Computed values

- ionizing electron–molecule collision e + Si(NC₄H₈) → NC₄H₈ + Si⁺ + 2e in the gas phase, ligand: pyrrolidino: B2GP-PLYP-D3(BJ)//ωB97X-D3(BJ) (remark: not checked against measurements) reaction threshold energy from thermochemistry at 0 K 11.89 eV
- gas-phase ion-pair formation e⁻ + AlMeCl → AlMe⁺ + Cl⁻ + e⁻: r²SCAN-D4//ωB97X-D3(BJ) (remark: not checked against measurements) reaction threshold energy from thermochemistry at 0 K 7.93 eV
- process RuF₃(OH)(g) + e⁻ → RuF₂(OH)(g) + F⁺(g) + 2e⁻: ωB97M-V//ωB97X-D3(BJ) (remark: not checked against measurements; a ground state's spin is unsure) reaction threshold energy from thermochemistry at 0 K 20.74 eV
- gas-phase ion-pair formation e⁻ + Zn(SMe) → Zn⁺ + SMe⁻ + e⁻: ωB97M-V//ωB97X-D3(BJ) (remark: not checked against measurements) reaction threshold energy from thermochemistry at 0 K 8.54 eV
- electron-induced dipolar dissociation of gaseous Ca(O₂CH)₂ into Ca(O₂CH)⁺ and O₂CH⁻: r²SCAN-D4//ωB97X-D3(BJ) (remark: not checked against measurements) reaction threshold energy from thermochemistry at 0 K 7.70 eV
- gas-phase dissociative ionization e⁻ + GeH2Et2 → GeHEt2 + H⁺ + 2 e⁻: B2GP-PLYP-D3(BJ)//ωB97X-D3(BJ) (remark: not checked against measurements) reaction threshold energy from thermochemistry at 0 K 17.12 eV
- electron-attachment-induced dissociation of gaseous GaCl₃·THF into GaCl₂·THF and a free Cl⁻ ion, thf: tetrahydrofuran: B2GP-PLYP-D3(BJ)//ωB97X-D3(BJ) (remark: not checked against measurements) reaction threshold energy from thermochemistry at 0 K 1.00 eV
- gas-phase dissociative electron attachment e⁻ + Si(OMe)3(O2CH) → Si(OMe)2(O2CH)⁻ (rearranged) + OCH3: ωB97M-V//ωB97X-D3(BJ) (remark: not checked against measurements) reaction threshold energy from thermochemistry at 0 K 3.17 eV
- gas-phase ion-pair formation e⁻ + Ge(OEt) → Ge⁻ + OEt⁺ (rearranged) + e⁻: PBE0-D3(BJ)//ωB97X-D3(BJ) (remark: not checked against measurements) reaction threshold energy from thermochemistry at 0 K 8.63 eV
- gas-phase dissociative electron attachment e⁻ + CoCp(N2) → CoCp⁻ + N2: r²SCAN-D4//ωB97X-D3(BJ) (remark: not checked against measurements; a structure keeps a stray imaginary mode) reaction threshold energy from thermochemistry at 0 K 0.59 eV
- gas-phase DEA reaction H₂SO₄ + e⁻ → HOSO₃⁻ + H, parent molecule: sulfuric acid: B2GP-PLYP-D3(BJ)//ωB97X-D3(BJ) (remark: not checked against measurements) reaction threshold energy from thermochemistry at 0 K -0.18 eV
- gas-phase DEA reaction CrCl₃ + e⁻ → CrCl₂⁻ + Cl: r²SCAN-D4//ωB97X-D3(BJ) (remark: not checked against measurements) reaction threshold energy from thermochemistry at 0 K 0.74 eV